LaNiRhGaSn [P4/nmm, no. 129] / r²SCAN / absorption of a small sphere in water (400 to 700 nm): 21 μm²/μm³ / absorption of a small sphere in water (700 to 1350 nm): 6.9 μm²/μm³
CuTaSe3 [Pnma] / r²SCAN / nearest neighbours (Cu–Se): 2.36 Å / nearest neighbours (Ta–Se): 2.42 Å
Mn4Cu2Ga3 [P-6m2, no. 187] / r²SCAN / formation energy: -0.2 eV/atom
Cs3Rb3SrI8 [R-3m, no. 166] / r2SCAN+rVV10 / volume: 55 Å³/atom
TiNbPd [P4/nmm, no. 129] / r²SCAN / reflectance (450 nm): 55 % / reflectance (550 nm): 60 % / reflectance (633 nm): 60 % / reflectance (650 nm): 61 %
La2Rh2Al3 [C2/m, no. 12] / r²SCAN / interband ε2 (3 eV): 13 / interband ε2 (5 eV): 6.9
SmPd2Ga2 [I4/mmm] / r²SCAN / quadrupole coupling size (Ga): 3.28 MHz / highest NQR line (Ga): 1.64 MHz
LaMg9Al3 [C2/m, no. 12] / r²SCAN / nearest neighbours (Al–Al): 2.87 Å / nearest neighbours (Mg–Al): 2.87 Å / nearest neighbours (Mg–Mg): 2.93 Å / nearest neighbours (La–Mg): 3.52 Å
Ti6GaC4 [Cmcm, no. 63] / r²SCAN / states at the Fermi level: 0.41 per eV per atom
LaYInAl [F-43m, no. 216] / r²SCAN / plasma frequency: 3.66 eV / rms Fermi velocity: 5.88 ×10⁵ m/s / resistivity times mean free path: 24.0 ×10⁻¹⁶ Ω m²
Sc4MgZnGa2 [R-3m] / r²SCAN / magnetic moment: 0.0 μB/atom
Hf10NbAlSb4 [I422, no. 97] / r²SCAN / unscreened plasma energy of free electrons: 2.49 eV / least unscreened plasma energy over polarisations: 1.96 eV / lowest plasmon: 18.18 eV / sunlight absorbed by an opaque piece: 45 % / daylight through a 10 nm film: 25 % / width of hyperbolic range: 0.00 eV